DFT results

Calculations on ZrZn in Pnma, #62 with r2SCAN yield an optical reflectivity R at 450 nm of 54 %, an optical reflectivity R at 550 nm of 52 %, an optical reflectivity R at 633 nm of 53 % and an optical reflectivity R at 650 nm of 53 %.
Calculations on Ti3Ir2Au in P4/mmm, #123 with r2SCAN yield an optical reflectivity R at 450 nm of 51 %, an optical reflectivity R at 550 nm of 55 %, an optical reflectivity R at 633 nm of 51 % and an optical reflectivity R at 650 nm of 52 %.
With r²SCAN+rVV10, we obtain for CaLa2InN in P4/mmm, #123 an optical reflectivity R at 450 nm of 45 %, an optical reflectivity R at 550 nm of 48 %, an optical reflectivity R at 633 nm of 47 % and an optical reflectivity R at 650 nm of 46 %.
Calculations on Zr2MoPd in P4/mmm, #123 with r2SCAN yield an optical reflectivity R at 450 nm of 59 %, an optical reflectivity R at 550 nm of 59 %, an optical reflectivity R at 633 nm of 56 % and an optical reflectivity R at 650 nm of 57 %.
With r2SCAN, we obtain for LiYCu2As2 in P-3m1, #164 an optical reflectivity R at 450 nm of 43 %, an optical reflectivity R at 550 nm of 43 %, an optical reflectivity R at 633 nm of 45 % and an optical reflectivity R at 650 nm of 45 %.
With r2SCAN, we obtain for CsCl-type IrGa in Pm-3m, #221 an optical reflectivity R at 450 nm of 46 %, an optical reflectivity R at 550 nm of 46 %, an optical reflectivity R at 633 nm of 48 % and an optical reflectivity R at 650 nm of 49 %.
With r2SCAN, we obtain for HfTaPd6 in P63/mmc, #194 an optical reflectivity R at 450 nm of 60 %, an optical reflectivity R at 550 nm of 61 %, an optical reflectivity R at 633 nm of 57 % and an optical reflectivity R at 650 nm of 56 %.
With r2SCAN, we obtain for ZrRhGa in P-62m an optical reflectivity R at 450 nm of 53 %, an optical reflectivity R at 550 nm of 54 %, an optical reflectivity R at 633 nm of 50 % and an optical reflectivity R at 650 nm of 49 %.
With r2SCAN, we obtain for L12 NbIr3 an optical reflectivity R at 450 nm of 64 %, an optical reflectivity R at 550 nm of 61 %, an optical reflectivity R at 633 nm of 61 % and an optical reflectivity R at 650 nm of 61 %.
Calculations on Sc5SbTe5 in C2/m with r²SCAN+rVV10 yield an optical reflectivity R at 450 nm of 37 %, an optical reflectivity R at 550 nm of 35 %, an optical reflectivity R at 633 nm of 32 % and an optical reflectivity R at 650 nm of 32 %.
With r2SCAN, we obtain for Y3Pd2Ge4 in C2/m an optical reflectivity R at 450 nm of 38 %, an optical reflectivity R at 550 nm of 46 %, an optical reflectivity R at 633 nm of 53 % and an optical reflectivity R at 650 nm of 53 %.
Calculations on La2FeAgC in P4/mmm, #123 with r2SCAN yield an optical reflectivity R at 450 nm of 48 %, an optical reflectivity R at 550 nm of 50 %, an optical reflectivity R at 633 nm of 48 % and an optical reflectivity R at 650 nm of 48 %.
With r2SCAN, we obtain for Ca2RhZn3Ge4 in P-4m2, #115 an optical reflectivity R at 450 nm of 53 %, an optical reflectivity R at 550 nm of 51 %, an optical reflectivity R at 633 nm of 55 % and an optical reflectivity R at 650 nm of 57 %.
Calculations on Ba2La4Bi3N2 in I4/mmm, #139 with r²SCAN+rVV10 yield an optical reflectivity R at 450 nm of 40 %, an optical reflectivity R at 550 nm of 34 %, an optical reflectivity R at 633 nm of 31 % and an optical reflectivity R at 650 nm of 31 %.
Calculations on BaIrIn in P21/c, #14 with r2SCAN yield an optical reflectivity R at 450 nm of 40 %, an optical reflectivity R at 550 nm of 43 %, an optical reflectivity R at 633 nm of 46 % and an optical reflectivity R at 650 nm of 47 %.
With r2SCAN, we obtain for ScGa6 in P4/nbm, #125 an optical reflectivity R at 450 nm of 68 %, an optical reflectivity R at 550 nm of 65 %, an optical reflectivity R at 633 nm of 67 % and an optical reflectivity R at 650 nm of 67 %.
Calculations on Sc3Ag2Ga4 in C2/m with r2SCAN yield an optical reflectivity R at 450 nm of 47 %, an optical reflectivity R at 550 nm of 50 %, an optical reflectivity R at 633 nm of 52 % and an optical reflectivity R at 650 nm of 53 %.
With r2SCAN, we obtain for Sr3Cu2O7 in I4/mmm, #139 an optical reflectivity R at 450 nm of 41 %, an optical reflectivity R at 550 nm of 50 %, an optical reflectivity R at 633 nm of 53 % and an optical reflectivity R at 650 nm of 53 %.
Calculations on La2Zn5Si3 in P-4m2 with r2SCAN yield an optical reflectivity R at 450 nm of 63 %, an optical reflectivity R at 550 nm of 63 %, an optical reflectivity R at 633 nm of 65 % and an optical reflectivity R at 650 nm of 65 %.
Calculations on NiRh2Pd in P4/mmm, #123 with r2SCAN yield an optical reflectivity R at 450 nm of 71 %, an optical reflectivity R at 550 nm of 73 %, an optical reflectivity R at 633 nm of 75 % and an optical reflectivity R at 650 nm of 76 %.
With r2SCAN, we obtain for YMn6Ga2Sn4 in P6/mmm, #191 an optical reflectivity R at 450 nm of 48 %, an optical reflectivity R at 550 nm of 56 %, an optical reflectivity R at 633 nm of 58 % and an optical reflectivity R at 650 nm of 59 %.
Calculations on YTaSn in P4/nmm, #129 with r2SCAN yield an optical reflectivity R at 450 nm of 51 %, an optical reflectivity R at 550 nm of 48 %, an optical reflectivity R at 633 nm of 49 % and an optical reflectivity R at 650 nm of 50 %.
With r2SCAN, we obtain for Ca2NiZn in Amm2, #38 an optical reflectivity R at 450 nm of 56 %, an optical reflectivity R at 550 nm of 59 %, an optical reflectivity R at 633 nm of 58 % and an optical reflectivity R at 650 nm of 58 %.
Calculations on Ni6InAl in P4/mmm, #123 with r2SCAN yield an optical reflectivity R at 450 nm of 58 %, an optical reflectivity R at 550 nm of 68 %, an optical reflectivity R at 633 nm of 67 % and an optical reflectivity R at 650 nm of 67 %.